Si (elemental silicon) [Fd-3m, cubic], B substituting for Si at the 90° Shockley partial, Burgers vector 1/6⟨112⟩, line along ⟨110⟩, glide plane (111), core structure: glide set, with the double-period reconstruction, one defect per 15.4 Å of line / DFT (r2SCAN) / nearest-neighbor distance of B in bulk, q = -1 2.08 angstrom / net charge on the boron atom from Löwdin population analysis, for the bulk defect with total charge -1 -0.76 e